DFT results

Sc2O3(110) with a Pt(001) overlayer by r2SCAN+rVV10 (remark: this method failed a lab check: a work of adhesion's change between two substrates) -> work of separation 1.50 J/m², work of adhesion (at most twice the metal's surface energy) 1.50 J/m², contact angle 113 degrees
film of CaF2(111) on RbLaO2(0001) by r2SCAN+rVV10 -> work of separation 0.173 J/m², shortest distance across 3.21 Å, interface dipole 0.102 eV
film of LaLuO3(001) on LaInO3(001), coincidence cell 2 by r2SCAN+rVV10 -> work of separation 2.94 J/m², shortest distance across 2.16 Å, interface dipole -0.473 eV
Mo2N(100) with a Mo(110) overlayer by r2SCAN+rVV10 -> work of separation 4.50 J/m², work of adhesion (at most twice the metal's surface energy) 4.50 J/m², contact angle 70.5 degrees, spacing 2.22 Å
film of KF(100) on RbNdO2(10-14) by r2SCAN+rVV10 -> work of separation 0.812 J/m², shortest distance across 2.56 Å, interface dipole -0.318 eV
film of Cs2S3(010) on GaAs(100) by r2SCAN+rVV10 -> work of separation 0.558 J/m², shortest distance across 2.32 Å, interface dipole -2.40 eV
film of SnO(001) on ZnAs(100) by r2SCAN+rVV10 -> work of separation 0.397 J/m², shortest distance across 3.13 Å, interface dipole -0.418 eV
film of Na2O(110) on Li2S(110), coincidence cell 3 by r2SCAN+rVV10 -> work of separation 1.30 J/m², shortest distance across 2.16 Å, interface dipole -2.34 eV
film of TaIr3(111) on rhombohedral Al2O3(0001) by r2SCAN+rVV10 (remark: this method failed a lab check: work of separation) -> work of separation 1.97 J/m²
Fm-3m Tl2PtCl6(110) on F-43m CdS(110) by r2SCAN+rVV10 -> work of separation 0.202 J/m², shortest distance across 2.74 Å, interface dipole 0.0580 eV
film of Ti3AlC2(0001) on hexagonal C(0001), coincidence cell 2 by r2SCAN+rVV10 -> work of separation 2.18 J/m², shortest distance across 2.20 Å, contact potential 0.217 eV
YTaO4(010) with an Ir(111) overlayer by r2SCAN+rVV10 (remark: this method failed a lab check: a work of adhesion's change between two substrates) -> work of separation 0.790 J/m², work of adhesion (at most twice the metal's surface energy) 0.793 J/m², contact angle 137 degrees
film of TaSi2(10-11) on GaF3(11-20), coincidence cell 3 by r2SCAN+rVV10 (remark: this method failed a lab check: work of separation) -> work of separation 1.14 J/m²
film of BaPd(111) on BaAg2(011), coincidence cell 2 by r2SCAN+rVV10 -> work of separation 0.974 J/m², shortest distance across 2.74 Å, contact potential 0.354 eV
Fm-3m KCl(100) on Cmcm CaPtO3(011) by r2SCAN+rVV10 -> work of separation 0.672 J/m², shortest distance across 2.38 Å, interface dipole -1.60 eV
film of Gd2Ti2O7(110) on KZnF3(110) by r2SCAN+rVV10 -> work of separation 0.890 J/m², shortest distance across 1.91 Å, interface dipole -0.201 eV